r2SCAN+rVV10 predicts that an In3SbS6(001) slab (space group P2_1/m) (S termination above In, S and In) has an out-of-plane displacement of outer sulfur atoms (positive away from the slab centre) of -0.24 angstrom.
DFT-r2SCAN predicts that a LaZnSn(10-14) slab (space group P6_3/mmc) (Zn termination above Sn, Sn, Zn and 4 La) has an out-of-plane displacement of outer zinc atoms (positive away from the slab centre) of -0.57 angstrom.
DFT-r2SCAN gives a LaMgRh(001) slab (space group Pnma) (La termination above Rh) an out-of-plane displacement of outer lanthanum atoms (positive away from the slab centre) of -0.10 angstrom.
DFT-r2SCAN predicts that a Cu3VTe3S(11-20) slab (space group R3m) (CuTe termination above CuVTeS) has an out-of-plane displacement of outer copper atoms (positive away from the slab centre) of -0.31 angstrom and an out-of-plane displacement of outer tellurium atoms (positive away from the slab centre) of 0.00 angstrom.
r2SCAN+rVV10 gives a Ba4O3(01-12) slab (space group R-3m) (Ba termination above half a plane of O, Ba and O) an out-of-plane displacement of outer barium atoms (positive away from the slab centre) of 0.31 angstrom.
DFT-r2SCAN gives a Cs2WO4(001) slab (space group Pnma) (Cs termination above 2 O) an out-of-plane displacement of outer cesium atoms (positive away from the slab centre) of -0.11 angstrom.
DFT-r2SCAN predicts that a RuAsTe(100) slab (space group P2_1/c) (Te termination above Ru) has an out-of-plane displacement of outer tellurium atoms (positive away from the slab centre) of 0.04 angstrom.
DFT-r2SCAN gives the (100) surface of Sc2Sb (space group P4/nmm) (ending in Sc2Sb over Sc2Sb) an out-of-plane displacement of outer antimony atoms (positive away from the slab centre) of 0.00 angstrom.
DFT-r2SCAN predicts that the (0001) surface of BiTiSbO6 (space group P-31c) (ending in half a plane of Bi over 3 O) has an out-of-plane displacement of outer bismuth atoms (positive away from the slab centre) of -0.39 angstrom.
DFT-r2SCAN predicts that a NbIr(001) slab (space group Pmma) (Nb termination above 2 Ir) has an out-of-plane displacement of outer niobium atoms (positive away from the slab centre) of -0.22 angstrom.
DFT-r2SCAN predicts that the (10-11) surface of Ta10Ga6C (space group P-31m) (ending in half a plane of Ta2C over TaGa) has an out-of-plane displacement of outer carbon atoms (positive away from the slab centre) of -0.31 angstrom.
DFT-r2SCAN gives an Al2(HPO3)3(11-22) slab (space group P6_3/m) (H termination above 2 O (out of PO3), Al2HPO2 (out of Al2HP2O2), O, P (out of Al2HP2O2), PO (out of PO3), H and 2 O) an out-of-plane displacement of outer hydrogen atoms (positive away from the slab centre) of 0.16 angstrom.
DFT-r2SCAN predicts that a Mg3Nb6O11(10-10) slab (space group P-3m1) (half a plane of O termination above MgO) has an out-of-plane displacement of outer oxygen atoms (positive away from the slab centre) of -0.06 angstrom.
DFT-r2SCAN gives a Mn2FeSi(110) slab (space group F-43m) (Mn2FeSi termination above Mn2FeSi) an out-of-plane displacement of outer iron atoms (positive away from the slab centre) of 0.06 angstrom and an out-of-plane displacement of outer silicon atoms (positive away from the slab centre) of 0.00 angstrom.
DFT-r2SCAN predicts that a LaIr2Ge2(101) slab (space group P4/nmm) (half a plane of La termination above IrGe) has an out-of-plane displacement of outer lanthanum atoms (positive away from the slab centre) of -0.34 angstrom.
DFT-r2SCAN gives the (011) surface of K(H2SO4)(HSO4) (space group P21/c) (ending in H over 2 O and H) an out-of-plane displacement of outer hydrogen atoms (positive away from the slab centre) of -0.02 angstrom.
DFT-r2SCAN gives an ordered TiGe0.5Si0.5(012) slab (space group P2_1/m) (TiGeSi termination above Ti) an out-of-plane displacement of outer titanium atoms (positive away from the slab centre) of -0.21 angstrom, an out-of-plane displacement of outer germanium atoms (positive away from the slab centre) of 0.16 angstrom and an out-of-plane displacement of outer silicon atoms (positive away from the slab centre) of 0.08 angstrom.
DFT-r2SCAN gives the (001) surface of SrAg2 (space group Imma) (ending in 2 Ag over Sr) an out-of-plane displacement of outer silver atoms (positive away from the slab centre) of -0.07 angstrom.
r2SCAN+rVV10 predicts that the (01-18) surface of SiAsSe3 (space group R-3) (ending in Se over Se, As (out of SiAs), Si (out of SiAs), Se, Se and Se) has an out-of-plane displacement of outer selenium atoms (positive away from the slab centre) of -0.35 angstrom.
DFT-r2SCAN predicts that a ScNiAl2(010) slab (space group Cmcm) (Sc termination above 2 Al) has an out-of-plane displacement of outer scandium atoms (positive away from the slab centre) of -0.20 angstrom.
DFT-r2SCAN gives an Ag2S2O7(100) slab (space group P-1) (O termination above O, O and 2 Ag) an out-of-plane displacement of outer oxygen atoms (positive away from the slab centre) of 0.07 angstrom.
r2SCAN+U predicts that a Na2Mn(SO4)2(111) slab (space group C2/c) (Na termination above O) has an out-of-plane displacement of outer sodium atoms (positive away from the slab centre) of -0.18 angstrom.
r2SCAN+rVV10 gives a La3TiSb5(10-10) slab (space group P6_3/mcm) (La termination above Sb) an out-of-plane displacement of outer lanthanum atoms (positive away from the slab centre) of -0.24 angstrom.
DFT-r2SCAN predicts that a Ca2BiPtO6(111) slab (space group P2_1/c) (O termination above 3 O, O and Ca) has an out-of-plane displacement of outer oxygen atoms (positive away from the slab centre) of -0.44 angstrom.
r2SCAN+rVV10 gives a CaSb2(10-1) slab (space group P2_1/m) (Ca termination above Sb) an out-of-plane displacement of outer calcium atoms (positive away from the slab centre) of -0.25 angstrom.
DFT-r2SCAN gives a BaSnF6(01-12) slab (space group R-3) (F termination above F) an out-of-plane displacement of outer fluorine atoms (positive away from the slab centre) of -0.01 angstrom.
r2SCAN+rVV10 predicts that an Ag2SnTe2Se(100) slab (space group Cmc2_1) (Te termination above Ag) has an out-of-plane displacement of outer tellurium atoms (positive away from the slab centre) of 0.07 angstrom.
r2SCAN+rVV10 predicts that an InTe2Se(10-1) slab (space group P2_1/m) (Te (out of TeSe) termination above Se (out of TeSe) and Te) has an out-of-plane displacement of outer tellurium atoms (positive away from the slab centre) of -0.04 angstrom.
DFT-r2SCAN gives an YCuAs2(100) slab (space group P4/nmm) (YCuAs2 termination above YCuAs2) an out-of-plane displacement of outer yttrium atoms (positive away from the slab centre) of -0.23 angstrom and an out-of-plane displacement of outer copper atoms (positive away from the slab centre) of -0.36 angstrom.
DFT-r2SCAN predicts that a Ru5Al4Ge(101) slab (space group P4/mmm) (half a plane of RuGe termination above RuAl) has an out-of-plane displacement of outer germanium atoms (positive away from the slab centre) of -0.18 angstrom and an out-of-plane displacement of outer ruthenium atoms (positive away from the slab centre) of -0.20 angstrom.
r2SCAN+rVV10 predicts that a luzonite-type In0.75Ga0.25As(100) slab (space group P-43m) (half a plane of In termination above 2 As) has an out-of-plane displacement of outer indium atoms (positive away from the slab centre) of -1.19 angstrom.
DFT-r2SCAN gives a Ti2GaN MAX phase(10-11) slab (half a plane of N termination above Ga) an out-of-plane displacement of outer nitrogen atoms (positive away from the slab centre) of -0.20 angstrom.